First-principles data

At the rev-vdW-DF2 level, IrI3 in Fddd shows a d_min(I-Ir) of 2.683 Å.